1. gas-phase dissociation Ti(SiH3)Cl3⁺ (rearranged) → TiCl3⁺ + SiH3: ωB97M-V//ωB97X-D3(BJ) (remark: not checked against measurements) dissociation energy at 0 K 3.14 eV
2. NH₂ elimination from gaseous AlF(NH₂)⁺ yielding AlF⁺: ωB97M-V//ωB97X-D3(BJ) (remark: not checked against measurements) dissociation energy at 0 K 4.45 eV
3. gas-phase dissociation acac⁺ (rearranged) → CH3CCHC(O)CH3⁺ + O, parent molecule: the neutral radical of the acetylacetonato ligand: ωB97M-V//ωB97X-D3(BJ) (remark: not checked against measurements) dissociation energy at 0 K 4.61 eV
4. unimolecular decomposition of the free SeHI cation to I + SeH⁺: ωB97M-V//ωB97X-D3(BJ) (remark: not checked against measurements) dissociation energy at 0 K 2.44 eV
5. gas-phase dissociation MoCp(allyl)(CO)2⁺ → MoCp(CO)2⁺ + allyl: ωB97M-V//ωB97X-D3(BJ) (remark: not checked against measurements; a ground state's spin is unsure) dissociation energy at 0 K 3.49 eV
6. gas-phase dissociation MoMeF⁺ → MoF⁺ + CH3: ωB97M-V//ωB97X-D3(BJ) (remark: not checked against measurements) dissociation energy at 0 K 2.37 eV
7. gas-phase elimination of an atomic fluorine anion from RuFCl₂⁻ to leave RuCl₂: ωB97M-V//ωB97X-D3(BJ) (remark: not checked against measurements) dissociation energy at 0 K 3.50 eV
8. gas-phase dissociation Ge(SMe)4⁺ → Ge(SMe)3⁺ + SMe: ωB97M-V//ωB97X-D3(BJ) (remark: not checked against measurements) dissociation energy at 0 K 1.14 eV
9. the gas-phase dissociation Mo(iPrCp)2H2⁻ → Mo(iPrCp)2H⁻ + H: ωB97M-V//ωB97X-D3(BJ) (remark: not checked against measurements; the ion is at best metastable) dissociation energy at 0 K 1.68 eV
10. gas-phase dissociation MoEtCl⁺ → MoCl⁺ + C2H5: ωB97M-V//ωB97X-D3(BJ) (remark: not checked against measurements) dissociation energy at 0 K 2.84 eV
11. elimination of a neutral Ni atom from gaseous Ni(O₂CH)⁻ to form O₂CH⁻: ωB97M-V//ωB97X-D3(BJ) (remark: not checked against measurements; a ground state's spin is unsure) dissociation energy at 0 K 1.51 eV
12. loss of Cl⁺ from gas-phase GaH₂Cl⁺ leaving neutral GaH₂: ωB97M-V//ωB97X-D3(BJ) (remark: not checked against measurements) dissociation energy at 0 K 6.86 eV